* La4PdPS2 (P2/m): HISS density of states within about 0.4 eV of the Fermi level 0.456 states/eV per atom, shear modulus (Hill average) 37.18 GPa, Young's modulus (Hill average) 96.12 GPa, Poisson's ratio (Hill average) 0.293, longitudinal speed of sound in a polycrystal 4.643 km/s, transverse speed of sound in a polycrystal 2.514 km/s
* CaYRhPd (F-43m), Li substituting for Pd, 1 in 8: r2SCAN lattice constant a 6.909 Å, mean distance from the doped site to its 8 nearest neighbours 3.048 Å, change in volume per atom 0.739 %